DFT results

alpha-iron (100) by DFT (r2SCAN) -> electron work function 3.73 eV; vs measured: work function = 4.67 eV (bcc, single crystal, (100) face)
YRh$_4$Ge$_2$ (102) (space group Pnma, orthorhombic) by DFT (r2SCAN) -> electron work function 3.68 eV
V$_3$InN (110) (space group Pm-3m, cubic) by DFT (r2SCAN) -> electron work function 3.86 eV
MnPtAl (0001) (space group P6$_3$/mmc, hexagonal) by DFT (r2SCAN) -> electron work function 3.79 eV
Sc$_4$AlN$_3$ (10-12) (space group P6$_3$/mmc, hexagonal) by DFT (r2SCAN) -> electron work function 3.05 eV
FeCoSi (101) (space group Pnma, orthorhombic) by DFT (r2SCAN) -> electron work function 4.62 eV
Th$_6$MnHg$_2$ (10-10) (space group P-62m, hexagonal) by DFT (r2SCAN) -> electron work function 3.37 eV
In$_4$SbS$_8$ (210) (space group F-43m, cubic) by r2SCAN+rVV10 -> electron work function 5.96 eV
Fe$_2$CuGe$_2$ (101) (space group Pnma, orthorhombic) by DFT (r2SCAN) -> electron work function 4.80 eV
BaAg$_2$Sn$_2$ (101) (space group I4/mmm, tetragonal) by r2SCAN+rVV10 -> electron work function 2.73 eV
TaMo$_4$ (121) (space group I4/m, tetragonal) by DFT (r2SCAN) -> electron work function 3.90 eV
Ta$_3$N (20-21) (space group P6$_3$22, hexagonal) by DFT (r2SCAN) -> electron work function 3.72 eV
Sc$_2$In$_3$Al (131) (space group Cmmm, orthorhombic) by DFT (r2SCAN) -> electron work function 4.09 eV
ZrInAl (space group I41/amd), (001) surface by r2SCAN+rVV10 -> electron work function 4.08 eV
Sn$_5$SbTe$_4$ (114) (space group I4/mmm, tetragonal) by DFT (r2SCAN) -> electron work function 4.50 eV
Sr$_2$CaSi$_2$N$_2$ (20-1) (space group P2$_1$/m, monoclinic) by DFT (r2SCAN) -> electron work function 2.97 eV